Calculated properties

Compound	Case	Method	Remark	Result
gas-phase reaction ZrCp(OH)3 → ZrCp(OH)2 + OH	-	a collision-limit estimate on ωB97M-V//PBE0-D3(BJ)	not checked against measurements	log₁₀ of the upper-bound high-pressure-limit rate coefficient in s⁻¹ at 200 °C -36.4; log₁₀ of the upper-bound high-pressure-limit rate coefficient in s⁻¹ at 300 °C -27.0; log₁₀ of the upper-bound high-pressure-limit rate coefficient in s⁻¹ at 400 °C -20.5
gas-phase reaction TaCl5(NCMe) → TaCl5 + MeCN	NCMe: acetonitrile	a collision-limit estimate on PBE0-D3(BJ)	not checked against measurements	log₁₀ of the upper-bound high-pressure-limit rate coefficient in s⁻¹ at 200 °C 8.9; log₁₀ of the upper-bound high-pressure-limit rate coefficient in s⁻¹ at 300 °C 10.4; log₁₀ of the upper-bound high-pressure-limit rate coefficient in s⁻¹ at 400 °C 11.4
the gas-phase reaction LaCp2(OtBu) → LaCp2 + OtBu	-	a collision-limit estimate on CCSD(T)//PBE0-D3(BJ)	not checked against measurements; a large T1 diagnostic	log₁₀ of the upper-bound high-pressure-limit rate coefficient in s⁻¹ at 200 °C -34.9; log₁₀ of the upper-bound high-pressure-limit rate coefficient in s⁻¹ at 300 °C -25.3; log₁₀ of the upper-bound high-pressure-limit rate coefficient in s⁻¹ at 400 °C -18.7
the gas-phase reaction AlH3(py) → AlH3 + pyridine	py: pyridine	a collision-limit estimate on PBE0-D3(BJ)	not checked against measurements	log₁₀ of the upper-bound high-pressure-limit rate coefficient in s⁻¹ at 200 °C 2.9; log₁₀ of the upper-bound high-pressure-limit rate coefficient in s⁻¹ at 300 °C 5.4; log₁₀ of the upper-bound high-pressure-limit rate coefficient in s⁻¹ at 400 °C 7.1
the gas-phase reaction ReCp(C2Me2)(CO)2 → ReCp(C2Me2)(CO) + CO	C2Me2: 2-butyne	a collision-limit estimate on PBE0-D3(BJ)	not checked against measurements	log₁₀ of the upper-bound high-pressure-limit rate coefficient in s⁻¹ at 200 °C 0.5
the gas-phase reaction TiCpCl3 → TiCpCl2 + Cl	-	a collision-limit estimate on PBE0-D3(BJ)	not checked against measurements	log₁₀ of the upper-bound high-pressure-limit rate coefficient in s⁻¹ at 200 °C -20.9; log₁₀ of the upper-bound high-pressure-limit rate coefficient in s⁻¹ at 300 °C -14.3; log₁₀ of the upper-bound high-pressure-limit rate coefficient in s⁻¹ at 400 °C -9.7
gas-phase reaction Al(allyl)3 → Al(allyl)2 + allyl	-	a collision-limit estimate on CCSD(T)//PBE0-D3(BJ)	not checked against measurements; the program warned about an electronic state	log₁₀ of the upper-bound high-pressure-limit rate coefficient in s⁻¹ at 400 °C -1.2
gas-phase reaction SiH3(Me-amd) → SiH3 + Me-amd	Me-amd: N,N'-dimethylacetamidinato	a collision-limit estimate on CCSD(T)//PBE0-D3(BJ)	not checked against measurements; the program warned about an electronic state	log₁₀ of the upper-bound high-pressure-limit rate coefficient in s⁻¹ at 200 °C -23.4; log₁₀ of the upper-bound high-pressure-limit rate coefficient in s⁻¹ at 300 °C -16.0; log₁₀ of the upper-bound high-pressure-limit rate coefficient in s⁻¹ at 400 °C -10.8
the gas-phase reaction AlMe2(OAc) → AlMe2 + OAc	-	a collision-limit estimate on CCSD(T)//PBE0-D3(BJ)	not checked against measurements; the program warned about an electronic state	log₁₀ of the upper-bound high-pressure-limit rate coefficient in s⁻¹ at 200 °C -45.5; log₁₀ of the upper-bound high-pressure-limit rate coefficient in s⁻¹ at 300 °C -34.2; log₁₀ of the upper-bound high-pressure-limit rate coefficient in s⁻¹ at 400 °C -26.2
the gas-phase reaction Ru(C5Me5)2 → Ru(C5Me5) + C5Me5	-	a collision-limit estimate on PBE0-D3(BJ)	not checked against measurements	log₁₀ of the upper-bound high-pressure-limit rate coefficient in s⁻¹ at 200 °C -41.8; log₁₀ of the upper-bound high-pressure-limit rate coefficient in s⁻¹ at 300 °C -30.8; log₁₀ of the upper-bound high-pressure-limit rate coefficient in s⁻¹ at 400 °C -23.0
gas-phase reaction GaCl2(Me-amd) → GaCl2 + Me-amd	Me-amd: N,N'-dimethylacetamidinato	a collision-limit estimate on ωB97M(2)//PBE0-D3(BJ)	not checked against measurements	log₁₀ of the upper-bound high-pressure-limit rate coefficient in s⁻¹ at 200 °C -25.8; log₁₀ of the upper-bound high-pressure-limit rate coefficient in s⁻¹ at 300 °C -17.7; log₁₀ of the upper-bound high-pressure-limit rate coefficient in s⁻¹ at 400 °C -12.1
the gas-phase reaction Cr(PF3)4 → Cr(PF3)3 + PF3	-	a collision-limit estimate on CCSD(T)//PBE0-D3(BJ)	not checked against measurements; a ground state's spin is unsure	log₁₀ of the upper-bound high-pressure-limit rate coefficient in s⁻¹ at 200 °C 2.4
gas-phase reaction Ta(OH)2 → Ta(OH) + OH	-	a collision-limit estimate on CCSD(T)//PBE0-D3(BJ)	not checked against measurements; a ground state's spin is unsure; spin-orbit coupling is treated only roughly; a large T1 diagnostic; the program warned about an electronic state	log₁₀ of the upper-bound high-pressure-limit rate coefficient in s⁻¹ at 200 °C -44.1; log₁₀ of the upper-bound high-pressure-limit rate coefficient in s⁻¹ at 300 °C -33.4; log₁₀ of the upper-bound high-pressure-limit rate coefficient in s⁻¹ at 400 °C -25.9
gas-phase reaction Rh(iPr-amd)3 → Rh(iPr-amd)2 + iPr-amd	iPr-amd: N,N'-diisopropylacetamidinato	a collision-limit estimate on ωB97M(2)//PBE0-D3(BJ)	not checked against measurements	log₁₀ of the upper-bound high-pressure-limit rate coefficient in s⁻¹ at 300 °C -2.7; log₁₀ of the upper-bound high-pressure-limit rate coefficient in s⁻¹ at 400 °C 1.2
gas-phase reaction Ir(C5Me5)(chd) → Ir(chd) + C5Me5	chd: 1,3-cyclohexadiene	a collision-limit estimate on CCSD(T)//PBE0-D3(BJ)	not checked against measurements	log₁₀ of the upper-bound high-pressure-limit rate coefficient in s⁻¹ at 200 °C -37.5; log₁₀ of the upper-bound high-pressure-limit rate coefficient in s⁻¹ at 300 °C -27.3; log₁₀ of the upper-bound high-pressure-limit rate coefficient in s⁻¹ at 400 °C -20.1
gas-phase reaction LaCp2Me → LaCp2 + Me	-	a collision-limit estimate on CCSD(T)//PBE0-D3(BJ)	not checked against measurements; a large T1 diagnostic	log₁₀ of the upper-bound high-pressure-limit rate coefficient in s⁻¹ at 200 °C -11.7; log₁₀ of the upper-bound high-pressure-limit rate coefficient in s⁻¹ at 300 °C -6.6; log₁₀ of the upper-bound high-pressure-limit rate coefficient in s⁻¹ at 400 °C -3.0